Calculated properties

Compound  System  Method  Remark  Zn_Si defect formation energy with chemical potentials from solid Zn and solid Si [eV]  Segregation energy E<sub>seg</sub> with respect to the same type of site at a depth of 4.4 Å (negative if this site is favoured) [eV]
single Zn_Si defect 0.6 Å beneath the Si-terminated (111) surface of C54-TiSi<sub>2</sub>  c > b > a cell setting  rev-vdW-DF2  this method missed its lab check on pure metals; the clean surface is partly reconstructed  0.58  -0.31